[r2SCAN+rVV10] clean Si(001)-(2×1) with its surface layer replaced by P, neutral As atom on Si's site, periodic surface cell, 2.36 nm²: mean As–host bond distance with As in the 2nd atomic layer = 2.52 Å, mean length of the As atom's bonds to the host (in the third atomic layer (between the dimer rows)) = 2.50 Å, mean length of the As atom's bonds to the host (in the third atomic layer (under a dimer row)) = 2.37 Å, mean length of the As atom's bonds to the host (in the fourth atomic layer (between the dimer rows)) = 2.46 Å, mean length of the As atom's bonds to the host (in the fourth atomic layer (under a dimer row)) = 2.38 Å, mean As-host bond distance (As in the 6th atomic layer) = 2.43 Å